{"compound": "film of cubic HfRu (100) on cubic BaSnO3 (100), fit 2", "method": "r²SCAN+rVV10", "minimum atom–atom distance between film and substrate [angstrom]": 2.00, "interface dipole [eV]": 1.28}
{"compound": "CoSi2/CdS (000-1)", "method": "r2SCAN", "interfacial energy [J m-2]": 1.55}
{"compound": "film of SiO2 (001) (I-42d) on monoclinic YTaO4 (11-1)", "method": "r²SCAN+rVV10", "work of separation W_sep [J m-2]": 2.11, "minimum atom–atom distance between film and substrate [angstrom]": 1.64, "interface dipole [eV]": 2.22}
{"compound": "KY3ThCoNi2C9", "space_group": "Pc", "method": "r2SCAN", "volume per atom [Å3/atom]": 14.3}
{"compound": "BiTeCl on SiH", "method": "HSE06 with r²SCAN's spin-orbit shift", "remark": "unreliable, as it has next to no gap", "calculated bandgap of SiH [eV]": 2.91, "calculated bandgap of BiTeCl [eV]": 1.54}
{"compound": "cubic GaSb (110)/rhombohedral GeTe (11-20) interface, fit 2", "method": "r²SCAN+rVV10 with HSE06 band edges", "valence band offset (GaSb relative to GeTe) [eV]": -0.0469, "conduction band offset (GaSb relative to GeTe) [eV]": -0.138}
{"compound": "film of cubic TiW (111) [bcc (111)] on rhombohedral CdCl2 (0001)", "method": "r²SCAN+rVV10", "remark": "this method failed a lab check: work of separation", "work of separation W_sep [J m-2]": 1.55}
{"compound": "cubic CdF2 (110)/orthorhombic La3TaO7 (001) interface, fit 2", "method": "r²SCAN+rVV10 with HSE06 band edges", "valence band offset (CdF2 relative to La3TaO7) [eV]": -2.60, "conduction band offset (CdF2 relative to La3TaO7) [eV]": -2.31}
{"compound": "tetragonal InGaAs2 (100) [zincblende (110)]/hexagonal Ba4Ta2O9 (10-10) interface", "method": "r²SCAN+rVV10 with HSE06 band edges", "valence band offset (InGaAs2 relative to Ba4Ta2O9) [eV]": 1.69, "conduction band offset (InGaAs2 relative to Ba4Ta2O9) [eV]": -3.35}
{"compound": "film of monoclinic Bi2O3 (010) on monoclinic Nb2O5 (100), fit 2", "method": "r²SCAN+rVV10", "work of separation W_sep [J m-2]": 0.835, "minimum atom–atom distance between film and substrate [angstrom]": 1.89, "interface dipole [eV]": -2.17}
{"compound": "V (110)–La2SiO5 (−101) interface", "method": "r²SCAN+rVV10", "remark": "this method failed a lab check: a work of adhesion's change between two substrates", "work of separation W_sep [J m-2]": 1.69, "work of adhesion (limited to the metal's work of cohesion) [J m-2]": 1.69, "Young–Dupré contact angle [°]": 115}
{"compound": "hexagonal GeMn3Ta2", "space_group": "P6_3/mmc, No. 194", "method": "r2SCAN", "maximum on-site magnetic moment [μB]": 2.18, "μ_0M [T]": 0.00, "magnitude of the spin polarization at the Fermi level [%]": 0.00, "E(lowest non-FM order) − E(FM) [meV per magnetic atom]": -38}